First-principles data

C₈H₂₂Br₂Si₃ in C2/c, No. 15 | HSE06 | theoretical band gap: 4.9 eV